Calculated properties

a-InGaZnO4, In atom (bonded to 6 O; 3.16 Å from the defect) at interstitial H (charge +1; as a hydroxyl; nearest metals In at 2.5 Å, Ga at 2.5 Å, Zn at 2.5 Å, In at 2.5 Å and In at 3.0 Å) | HSE06 on r2SCAN geometries (remark: such values missed their lab check, which had only other elements; a learned potential made the glass) | indium-115 quadrupolar coupling C_Q -101 MHz